First-principles data

SCAN run on cubic LaAlO3 (space group Pm-3m), +2% uniaxial strain along [110], other dimensions held finished: me* = 0.55 m_0
DFT-LDA run on Al1 B3 Ga2 N6 (space group R3, No. 146), at p = 1.5 GPa finished: me* = 0.44 m_0
r²SCAN run on nickel tungstate (space group P2/c, No. 13), under biaxial strain of -0.75% in the (001) plane finished: me* = 0.98 m_0
DFT-LDA run on Ga5PAs4 (space group R3m) finished: me* = 0.03 m_0
WC run on In1 N4 Sc2 Y1 (space group Pmm2, No. 25), ε_biax = +2% in the (001) plane, all other strains zero finished: me* = 0.25 m_0
GGA-PBEsol run on Hg2 Mg2 S1 Te3 (space group Pmm2, No. 25) finished: me* = 0.07 m_0
GGA-PBE run on O6 Pb1 Sr1 Ti2 (space group Pmm2, No. 25) (remark: doubtful) finished: me* = 0.67 m_0
r²SCAN run on double perovskite Cs2AgInF6 (space group Fm-3m, No. 225) finished: me* = 0.45 m_0
GGA-PBE run on MgZnO2 (space group R-3m), +1.2% shear strain between [11-20] and [1-100] finished: me* = 0.27 m_0
PBE+D3(BJ) run on zirconium tetrachloride (space group P2/c, No. 13) (remark: doubtful) finished: me* = 3.16 m_0
GGA-PBE run on Ga1 Na1 Se2 (space group I4/mcm, No. 140) finished: me* = 0.35 m_0
GGA-PBE run on La3 O6 Y1 (space group R-3, No. 148) finished: me* = 0.60 m_0
r²SCAN run on O12 Sr4 Ti3 Zr1 (space group Pmmm, No. 47), under biaxial strain of +0.5% in the (010) plane finished: me* = 0.67 m_0
r²SCAN run on KCNS (space group Pbcm) (remark: doubtful) finished: me* = 0.86 m_0
r²SCAN run on hafnium germanate (space group P-4m2, No. 115) finished: me* = 0.29 m_0
WC run on zircon (ZrSiO4) (remark: doubtful) finished: me* = 2.93 m_0
GGA-PBEsol run on InTaO4 (space group Cmmm), on the lattice of InVO4 finished: me* = 0.73 m_0
GGA-PBEsol run on cristobalite-like germanium diselenide (space group I-42d, No. 122), -1.6% strain applied along the [100] axis finished: me* = 0.51 m_0
PW91 run on Lu1 S1 Se1 Tl1 (space group R3m, No. 160) finished: me* = 0.94 m_0
vdW-DF-C09 run on Ba2ZrPbO6 (space group P4/mmm), +1% biaxial strain in the (110) plane, other dimensions held finished: me* = 0.27 m_0
GGA-PBEsol run on CdZnS2 (space group Cm), +0.5% uniaxial strain along [001] finished: me* = 0.14 m_0
GGA-PBEsol run on Al3 As1 P1 Sb1 (space group P3m1, No. 156) (remark: doubtful) finished: me* = 0.34 m_0
WC run on K8Te3Se (space group Pm-3m) finished: me* = 0.31 m_0
GGA-PBE run on Nb1 O10 Ta1 V2 (space group Pm, No. 6), under biaxial strain of -0.5% in the (100) plane finished: me* = 1.37 m_0
PBE+D3(BJ) run on selenium (space group P3121, No. 152) finished: me* = 0.10 m_0
rVV10 run on ordered Hf0.5Zr0.5O2 (space group Pc, No. 7), at p = 8 GPa (remark: doubtful) finished: me* = 1.59 m_0
r²SCAN run on Ba1 Hf2 O6 Sr1 (space group P4/mmm, No. 123), at p = 3 GPa finished: me* = 0.48 m_0
DFT-LDA run on Br1 Cl1 K2 O6 (space group R3m, No. 160), +2.4% strain applied along the [1-100] axis finished: me* = 0.97 m_0
GGA-PBEsol run on Ga1 O4 Y1 Zn1 (space group R3m, No. 160), under biaxial strain of -0.8% in the (10-10) plane finished: me* = 0.35 m_0
GLLB-SC run on B1 C1 In1 O1, isolated sheet finished: me* = 0.62 m_0
DFT-LDA run on C1 O6 Si2 (space group C2, No. 5), under biaxial strain of -1.5% in the (001) plane finished: me* = 0.55 m_0
DFT-LDA run on Bi1 K1 O2 (space group R-3m, No. 166) finished: me* = 0.34 m_0